DFT results

| crystal | symmetry | case | functional | remark | result |
|---|---|---|---|---|---|
| monoclinic HfO2 | P21/c | Mg on Hf's site next to Mg on Hf's site, charge -2 | DFT (r2SCAN) | - | Bader charge of one O atom 1.2 Å from the defect center -1.42 e; Bader charge of one O atom 1.9 Å from the defect center -0.73 e; Bader charge of one O atom 2.4 Å from the defect center -1.34 e; Bader charge of one O atom 2.7 Å from the defect center -1.38 e; Bader charge of one O atom 2.9 Å from the defect center -1.35 e; average Bader charge of 2 O atoms 3.0 Å from the defect center -1.35 e |
| HfZrO4 | Pc | Sr on Hf's site next to a vacancy of O, polar orthorhombic phase, Hf and Zr in alternate (001) planes, charge 0, on the O site with 2 Hf at 2.04 to 2.13 Å and 1 Zr at 2.17 Å, atom: O with 2 Zr at 2.09 to 2.21 Å, 1 Hf at 2.12 Å and 1 Sr at 2.51 Å, 2.5 Å from the defect | DFT (r2SCAN) | - | ground-state q_Bader(O) -1.34 e; Bader charge difference Δq of O (defective minus pristine crystal) 0.00 e |
| alpha-quartz GeO2 | P3_121, no. 152 | vacancy–vacancy defect pair (V_O–V_O), in the q = 0 charge state | DFT (r2SCAN) | the vacancy's electrons may be shared out unevenly | Bader charge of one O atom 1.8 Å from the defect center -1.25 e; Bader charge of one Ge atom 1.9 Å from the defect center 1.91 e; Bader charge of one Ge atom 2.1 Å from the defect center 1.89 e; Bader charge of one Ge atom 2.2 Å from the defect center 1.91 e; average Bader charge of 2 O atoms 2.5 Å from the defect center -1.26 e; Bader charge of one Ge atom 3.0 Å from the defect center 1.89 e |